Q: What does r²SCAN+rVV10 give for CsCuThTe3 (No. 63)?
A: The formation enthalpy is -1.19 eV atom⁻¹.

Q: What does PBE give for hcp Re (P63/mmc)?
A: The formation enthalpy is 0.00 eV atom⁻¹.

Q: What does r²SCAN+rVV10 give for NiFe2As2Te4 (P21/c) (no spin)?
A: The formation enthalpy is -0.12 eV atom⁻¹.

Task: estimate the r²SCAN result for Ca5Pt2As (No. 63).
Answer: formation enthalpy -0.96 eV atom⁻¹

Task: estimate the r²SCAN result for AcAlSi (Imma).
Answer: formation enthalpy -0.59 eV atom⁻¹

Task: estimate the PBE result for HgTaS2 (No. 187).
Answer: formation enthalpy -0.80 eV atom⁻¹

Task: estimate the r²SCAN result for Lu2Pd (I4/mmm).
Answer: formation enthalpy -0.58 eV atom⁻¹

Task: estimate the r²SCAN result for Nb8AsSe (No. 129).
Answer: formation enthalpy -0.32 eV atom⁻¹

Q: What does r²SCAN give for Cu3Ta7O19 (P63/m)?
A: The formation enthalpy is -2.67 eV atom⁻¹.

Q: What does r²SCAN+rVV10 give for GeF2 (No. 19)?
A: The formation enthalpy is -2.20 eV atom⁻¹.
Measurements on it find a formation enthalpy of -157.35 kcal/mol (298 K).

Q: What does r²SCAN give for CsPb4LaF12 (No. 12)?
A: The formation enthalpy is -3.01 eV atom⁻¹.

Q: What does r²SCAN give for Os4B5 (P-6m2)?
A: The formation enthalpy is -0.28 eV atom⁻¹.

Task: estimate the r²SCAN+rVV10 result for Rb9I7 (No. 225).
Answer: formation enthalpy -1.40 eV atom⁻¹

Task: estimate the r²SCAN result for KLuBr4 (No. 13).
Answer: formation enthalpy -2.05 eV atom⁻¹

Task: estimate the r²SCAN result for anti-K2NiF4-type K4OBr2.
Answer: formation enthalpy -1.65 eV atom⁻¹

Task: estimate the r²SCAN result for Pt2Mo-type MoNi2.
Answer: formation enthalpy -0.04 eV atom⁻¹

Q: What does r²SCAN give for Ni12Sn3Te2 (No. 12)?
A: The formation enthalpy is -0.14 eV atom⁻¹.

Task: estimate the r²SCAN result for chalcopyrite CuAlS2.
Answer: formation enthalpy -0.97 eV atom⁻¹

Task: estimate the r²SCAN+rVV10 result for CuReO4 (No. 13).
Answer: formation enthalpy -1.47 eV atom⁻¹

Q: What does r²SCAN+rVV10 give for BaSi2O5 (No. 31)?
A: The formation enthalpy is -3.21 eV atom⁻¹.
Experiment gives BaSi2O5 (Pnma) a formation enthalpy of -609 kcal/mol (298 K).

Q: What does r²SCAN give for Hf5Sn3H8 (No. 164)?
A: The formation enthalpy is -0.39 eV atom⁻¹.

Task: estimate the r²SCAN result for SrLaCuO4 (No. 107).
Answer: formation enthalpy -2.50 eV atom⁻¹

Task: estimate the PBE result for KPa4Sb5 (No. 166).
Answer: formation enthalpy -0.45 eV atom⁻¹

Task: estimate the r²SCAN result for CrFeP2 (Pmn21).
Answer: formation enthalpy -0.46 eV atom⁻¹

Task: estimate the HSE06 result for Y2PoO2 (No. 139).
Answer: formation enthalpy -3.05 eV atom⁻¹

Q: What does r²SCAN+rVV10 give for TbLuCl6 (No. 148)?
A: The formation enthalpy is -2.64 eV atom⁻¹.

Q: What does r²SCAN give for ThCr2Si2-type SmNi2As2?
A: The formation enthalpy is -0.87 eV atom⁻¹.

Task: estimate the r²SCAN result for ScInSe2 (No. 166).
Answer: formation enthalpy -1.36 eV atom⁻¹

Q: What does r²SCAN give for KNa3WO5 (No. 2)?
A: The formation enthalpy is -2.14 eV atom⁻¹.

Q: What does r²SCAN give for bismuthinite (Bi2S3)?
A: The formation enthalpy is -0.43 eV atom⁻¹.
As measured, it has a formation enthalpy of -143.1 kJ/mol (bismuthinite).

Task: estimate the r²SCAN+rVV10 result for weberite-type Cd2Sb2O7.
Answer: formation enthalpy -1.60 eV atom⁻¹

Q: What does r²SCAN give for Ti4W8B16H (No. 8) (spin polarization neglected)?
A: The formation enthalpy is -0.59 eV atom⁻¹.